DFT results

Formula & Space group & Functional & Result \\
\hline
La2Ga3Ge4 & Cmce & r²SCAN & ρλ product along the least favorable axis 140 ×10⁻¹⁶ Ω m² \\
SrCa$_{2}$Pd$_{8}$Pt & R-3m & r²SCAN & ρλ product along the least favorable axis 35.5 ×10⁻¹⁶ Ω m² \\
Ni2PtZn & I-4m2 & r²SCAN & ρλ product along the least favorable axis 10.8 ×10⁻¹⁶ Ω m²; current spin polarization 65 % \\
ordered ScPtGa$_{0.5}$Al$_{1.5}$ & Cm & r²SCAN & ρλ product along the least favorable axis 31.2 ×10⁻¹⁶ Ω m² \\
Nb2Mn3Si & P63/mmc & r²SCAN & ρλ product along the least favorable axis 16.4 ×10⁻¹⁶ Ω m² \\
Fe$_{3}$Al (triiron aluminide) & P2/m & r²SCAN & ρλ product along the least favorable axis 11.5 ×10⁻¹⁶ Ω m²; current spin polarization 67 % \\
La$_{3}$Mg$_{7}$Cu$_{4}$ & C2/m & r²SCAN & ρλ product along the least favorable axis 29.0 ×10⁻¹⁶ Ω m² \\
Ca$_{2}$Mg$_{17}$ & R-3m & r²SCAN & ρλ product along the least favorable axis 18.5 ×10⁻¹⁶ Ω m² \\
MnCu$_{5}$Ga$_{2}$ & P4/mmm & r²SCAN & ρλ product along the least favorable axis 27.5 ×10⁻¹⁶ Ω m² \\
LaSeS & P4/nmm & r²SCAN & ρλ product along the least favorable axis 738 ×10⁻¹⁶ Ω m² \\
Y$_{4}$SiAs$_{2}$S & P2/m & r²SCAN & ρλ product along the least favorable axis 87.2 ×10⁻¹⁶ Ω m² \\
UIr$_{2}$Ge$_{2}$ & P4/nmm & r²SCAN & ρλ product along the least favorable axis 48.4 ×10⁻¹⁶ Ω m² \\